Simulation summary

## GaScYN3 (P3m1, no. 156), Ge(N) (next to 3 Ga and 3 Sc), 1 in 12
DFT-PBE results
remark: doubtful
net spin magnetic moment per cell: 0.242 Bohr magnetons
max. atomic spin moment m_s: 0.041 Bohr magnetons

## Cd2BaCTe (P3m1, no. 156), I(Te), 1 in 6
DFT-PBE results
remark: doubtful: the moment doesn't fit the electron count, so bands are partly filled on this k-mesh
net spin magnetic moment per cell: 0.556 Bohr magnetons
max. atomic spin moment m_s: 0.015 Bohr magnetons

## AlGaInScS6 (R3, no. 146), Mg(Ga), 1 in 4
DFT-PBE results
remark: doubtful
net spin magnetic moment per cell: 0.475 Bohr magnetons
max. atomic spin moment m_s: 0.024 Bohr magnetons

## SnSiO4 (Cmmm), N substituting for O (4-fold site), under +3% of biaxial strain in the (010) plane ({110} on the underlying tetragonal axes), 3.12% N
DFT-PBE results
net spin magnetic moment per cell: 1 Bohr magnetons
max. atomic spin moment m_s: 0.583 Bohr magnetons

## ordered Li0.5Na0.5Cl0.5Br0.5 (R3m, no. 160), S(Br), under -1.5% of biaxial strain in the (0001) plane, 1 in 7
DFT-PBE results
net spin magnetic moment per cell: 1 Bohr magnetons
max. atomic spin moment m_s: 0.504 Bohr magnetons

## fluorite-type strontium dichloride (Fm-3m, no. 225), Se(Cl), 25% Se
DFT-PBE results
net spin magnetic moment per cell: 1 Bohr magnetons
max. atomic spin moment m_s: 0.461 Bohr magnetons

## ordered Sn0.5Ge0.5 (P3m1, no. 156), Mn(Sn) (site 3 of 4), 1 in 16
DFT (LDA) results
remark: doubtful: the moment doesn't fit the electron count, so bands are partly filled on this k-mesh
net spin magnetic moment per cell: 4.526 Bohr magnetons
max. atomic spin moment m_s: 4.064 Bohr magnetons

## magnesium monosulfide (P63mc, no. 186), N(S) (site 4 of 4), 1 in 24
DFT-PBEsol results
net spin magnetic moment per cell: 1 Bohr magnetons
max. atomic spin moment m_s: 0.449 Bohr magnetons

## TiZr2Se6, neutral Va(Ti) in a sheet, 36-atom cell
DFT-PBE results
remark: doubtful: the moment doesn't fit the electron count, so bands are partly filled on this k-mesh
net spin magnetic moment per cell: 1.5 Bohr magnetons
max. atomic spin moment m_s: 0.143 Bohr magnetons

## ordered BiSbSe0.5TeS1.5, Si(Sb) (3-fold site) in a sheet, 25% Si
DFT-r2SCAN results
net spin magnetic moment per cell: 1 Bohr magnetons
max. atomic spin moment m_s: 0.176 Bohr magnetons

## lithium metagermanate (Cmc21, no. 36), Cl(O) (4-fold site), 1 in 18
r2SCAN+D3(BJ) results
net spin magnetic moment per cell: 1 Bohr magnetons
max. atomic spin moment m_s: 0.152 Bohr magnetons

## Ga5AlN6 (P31m), neutral Ga vacancy (site 1 of 2), 36-atom cell
DFT (LDA) results
net spin magnetic moment per cell: 2.936 Bohr magnetons
max. atomic spin moment m_s: 0.234 Bohr magnetons